Computed values

chalcopyrite GaCuTe2 [#122], point defect Mn_Ga, 1/10 substitution by r2SCAN+rVV10 (remark: doubtful: the moment doesn't fit the electron count, so bands are partly filled on this k-mesh) => total magnetization of the cell 4.749 μ_B, maximum local spin moment 4.376 μ_B